reaction [Au(H2O)2]⁺ + C3H3N2⁻ ⇌ [Au(C3H4N2)(OH)] + H2O in water, ligand, in any protonation state: pyrazole | r²SCAN-D4/SMD//B3LYP-D4 with no outer waters (remark: the same calculation in ωB97M-V/SMD missed its lab check; the method's mean absolute error on like measurements is 8.8 log units) | base-10 logarithm of the binding constant K at 25 °C: 30.4
displacement of one H2O from [Cu(C2H3N3)(OH)] by C2H2N3⁻ to yield [Cu(C2H2N3)2]⁻ in water, ligand, in any protonation state: 1,2,4-triazole | ωB97M-V/SMD//B3LYP-D4 with 12 explicit outer waters (remark: this method missed its lab check; the method's mean absolute error on like measurements is 1.8 log units) | base-10 logarithm of the binding constant K at 25 °C: 9.7 | standard Gibbs free energy of reaction at 25 °C: -55.3 kJ mol⁻¹
aqueous equilibrium [Ag(NH3)3]⁺ + NH3 ⇌ [Ag(NH3)4]⁺ | r²SCAN-D4/SMD//B3LYP-D4 with 12 explicit outer waters (remark: the same calculation in ωB97M-V/SMD missed its lab check; the method's mean absolute error on like measurements is 1.9 log units; a species often fell apart among outer waters) | base-10 logarithm of the binding constant K at 25 °C: -1.5
the aqueous equilibrium [Cd(H2O)7]²⁺ + SO4²⁻ ⇌ [Cd(SO4)(H2O)5] + 2 H2O, ligand, in any protonation state: sulfate | DLPNO-CCSD(T)/CBS//B3LYP-D4 plus ωB97M-V/SMD solvation with no outer waters (remark: the same calculation in ωB97M-V/SMD missed its lab check; the method's mean absolute error on like measurements is 9.5 log units) | base-10 logarithm of the binding constant K at 25 °C: 12.1
aqueous equilibrium [Ce(H2O)8]³⁺ + C6H5O7³⁻ ⇌ [Ce(C6H5O7)(H2O)6] + 2 H2O, ligand, in any protonation state: citrate | PBE0-D3(BJ)/SMD//B3LYP-D4 with no outer waters (remark: the same calculation in ωB97M-V/SMD missed its lab check; the method's mean absolute error on like measurements is 8.8 log units) | base-10 logarithm of the binding constant K at 25 °C: 20.1
aqueous equilibrium [Ce(H2O)8]³⁺ + HPO4²⁻ ⇌ [Ce(HPO4)(H2O)8]⁺, ligand, in any protonation state: phosphate | ωB97M-V/SMD//B3LYP-D4 with no outer waters (remark: this method missed its lab check; the method's mean absolute error on like measurements is 8.1 log units) | base-10 logarithm of the binding constant K at 25 °C: 13.9 | standard Gibbs free energy of reaction at 25 °C: -79.4 kJ mol⁻¹
the aqueous equilibrium [Zn(H2O)6]²⁺ + C7H6N2 ⇌ [Zn(C7H6N2)(H2O)5]²⁺ + H2O, ligand, in any protonation state: benzimidazole | PBE0-D3(BJ)/SMD//B3LYP-D4 with 12 explicit outer waters (remark: the same calculation in ωB97M-V/SMD missed its lab check; the method's mean absolute error on like measurements is 2.2 log units) | base-10 logarithm of the binding constant K at 25 °C: 5.0
substitution of NH3 for H2O in aqueous [Ni(NH3)3(H2O)3]²⁺ to form [Ni(NH3)4(H2O)2]²⁺ | ωB97M-V/SMD//B3LYP-D4 with 12 explicit outer waters (remark: this method missed its lab check; the method's mean absolute error on like measurements is 1.8 log units) | base-10 logarithm of the binding constant K at 25 °C: 2.7 | standard Gibbs free energy of reaction at 25 °C: -15.5 kJ mol⁻¹